* hexagonal BaO in P6_3/mmc, wurtzite input cell: r²SCAN relative energy (rocksalt phase = 0) 42.00 meV/atom
* orthorhombic CaO in Cmcm: LDA relative energy (rocksalt phase = 0) 99.84 meV/atom
* TiN in F-43m: HSE (remark: doubtful: it includes the strain energy of another functional's geometry) relative energy (rocksalt phase = 0) 300.0 meV/atom
* cubic SrTe in F-43m: r2SCANh (remark: doubtful: it includes the strain energy of another functional's geometry) relative energy (rocksalt phase = 0) 326.3 meV/atom
* B2 SrO: LDA relative energy (rocksalt phase = 0) 351.7 meV/atom